Formula, Space group, System, Theory, Result
Ti₃Re₈Al, "P3m1, no. 156", -, MACE-MPA-0 (machine-learned potential), min. optical phonon freq. at Γ (imag. as negative) 49.80 cm⁻¹
HgPb₂ZnSeTe₃, "Pmm2, no. 25", -, PET-OMat-S (machine-learned potential), min. optical phonon freq. at Γ (imag. as negative) 17.68 cm⁻¹
CH₃N₃O₂S, "P-1, no. 2", -, rVV10, min. optical phonon freq. at Γ (imag. as negative) 52.44 cm⁻¹
YPt₂Pb, "P6₃/mmc, no. 194", -, PET-OMat-S (machine-learned potential), min. optical phonon freq. at Γ (imag. as negative) 45.30 cm⁻¹
ScTa₂Sn₄, "I4/mmm, no. 139", -, HSE06, min. optical phonon freq. at Γ (imag. as negative) -41.23 cm⁻¹
AuCuSb, P213, -, PET-MAD-S 1.6 (machine-learned potential), min. optical phonon freq. at Γ (imag. as negative) 35.19 cm⁻¹
ScAl₂N₃, "Amm2, no. 38", -, PET-OMAD-S (machine-learned potential), min. optical phonon freq. at Γ (imag. as negative) 19.63 cm⁻¹
CaBi₂S₄, "I422, no. 97", -, MACE-MPA-0 (machine-learned potential), min. optical phonon freq. at Γ (imag. as negative) -42.33 cm⁻¹
Cd₂Zn₂S₃Te, "R3m, no. 160", -, SevenNet-l3i5 (machine-learned potential), min. optical phonon freq. at Γ (imag. as negative) 25.98 cm⁻¹
Bi₃O₄I, "P4/mmm, no. 123", -, MACE-MPA-0 (machine-learned potential), min. optical phonon freq. at Γ (imag. as negative) 29.53 cm⁻¹
Zn₂Ti₂SnO₈, "C2/m, no. 12", -, PBEsol, min. optical phonon freq. at Γ (imag. as negative) 62.85 cm⁻¹; mean electronic dielectric constant ε_∞ 5.088; static refractive index n(0) averaged over directions 2.256
C28H20N2O2S2, P21/c, at 1 GPa, rVV10, min. optical phonon freq. at Γ (imag. as negative) 33.87 cm⁻¹
AgAuZnSiTe₄, "I-4, no. 82", -, PET-MAD-S 1.6 (machine-learned potential), min. optical phonon freq. at Γ (imag. as negative) 26.62 cm⁻¹
BaCaHf₂O₆, "Pmm2, no. 25", -, SevenNet-l3i5 (machine-learned potential), min. optical phonon freq. at Γ (imag. as negative) 72.98 cm⁻¹
Ca2Cu5Al2, P4/mmm, -, PET-OMAD-S (machine-learned potential), min. optical phonon freq. at Γ (imag. as negative) -75.00 cm⁻¹
C6H4BCl3N2Se, C2/m, at 3 GPa, PET-OMAD-S+D3(BJ) (machine-learned potential), min. optical phonon freq. at Γ (imag. as negative) 80.02 cm⁻¹
MgSn₂Bi₂, "R-3m, no. 166", -, PBEsol, min. optical phonon freq. at Γ (imag. as negative) 51.09 cm⁻¹
Hf3Rh, Cmcm, -, PET-OMat-S (machine-learned potential), min. optical phonon freq. at Γ (imag. as negative) 46.53 cm⁻¹
Ti₂TaSi₃, "Cmmm, no. 65", -, PET-MAD-S 1.6 (machine-learned potential), min. optical phonon freq. at Γ (imag. as negative) -54.71 cm⁻¹
Yb₂NiPdSb₂, "P-4m2, no. 115", -, SevenNet-l3i5 (machine-learned potential), min. optical phonon freq. at Γ (imag. as negative) 45.61 cm⁻¹
ordered In₀.₄Ga₀.₆As, "Imm2, no. 44", -, MACE-MPA-0 (machine-learned potential), min. optical phonon freq. at Γ (imag. as negative) 46.11 cm⁻¹
CaTaNO₂, "I4/mcm, no. 140", -, PET-OMat-S (machine-learned potential), min. optical phonon freq. at Γ (imag. as negative) -166.0 cm⁻¹
Zr₃In₂S₆, "C2/m, no. 12", -, PET-OMAD-S (machine-learned potential), min. optical phonon freq. at Γ (imag. as negative) 47.40 cm⁻¹
WCo₂Pt, "P4/mmm, no. 123", -, PBEsol, min. optical phonon freq. at Γ (imag. as negative) 40.88 cm⁻¹
ScAuNiGa, "P6₃mc, no. 186", -, PET-OMat-S (machine-learned potential), min. optical phonon freq. at Γ (imag. as negative) 67.77 cm⁻¹
C₁₀H₈Br₂Fe, "P2₁, no. 4", at p = 3 GPa, HSE06+D3(BJ), min. optical phonon freq. at Γ (imag. as negative) 44.21 cm⁻¹
C₃₂H₃₀O₈S₂, "P-1, no. 2", at p = 1 GPa, rVV10, min. optical phonon freq. at Γ (imag. as negative) 40.28 cm⁻¹
Nb₂WSi₃C₆, "P3m1, no. 156", -, PET-OMAD-S (machine-learned potential), min. optical phonon freq. at Γ (imag. as negative) 23.37 cm⁻¹
V₂CoIrSi₂, "P-4m2, no. 115", -, PBEsol, min. optical phonon freq. at Γ (imag. as negative) 98.54 cm⁻¹
Al2In6P2Sb5As, Cm, -, PET-OMAD-S (machine-learned potential), min. optical phonon freq. at Γ (imag. as negative) 32.50 cm⁻¹
Mo3Pt5, Pbam, -, MEAM (force field), min. optical phonon freq. at Γ (imag. as negative) 43.06 cm⁻¹
Hf₈Ru₃Pd, "P4/mmm, no. 123", -, r2SCAN, min. optical phonon freq. at Γ (imag. as negative) 33.87 cm⁻¹